Simulation summary

compound & space group & system & method & result \\
\hline
GaIn₃N₂Sb₂ & Pm & -1.2% uniaxial deformation along [001] & r2SCAN meta-GGA & maximum first-shell bond length around gallium 1.960 Å; mean ε_trans 0.207 % \\
Ni3HgAlGa & Pmmm & -0.5% biaxial strain in the (001) plane & r2SCAN meta-GGA & maximum first-shell bond length around gallium 2.503 Å; perpendicular strain ε⊥ along the (001) normal 0.603 % \\
Au2GaPb2 & Cmc21 & -1.5% uniaxial strain along [100] & r2SCAN meta-GGA & maximum first-shell bond length around gallium 3.402 Å; mean ε_trans 0.725 % \\
In₃Ga₄SbAs₆ & Cm & +2% (001) biaxial strain & r2SCAN meta-GGA & maximum first-shell bond length around gallium 2.650 Å; perpendicular strain ε⊥ along the (001) normal -1.028 % \\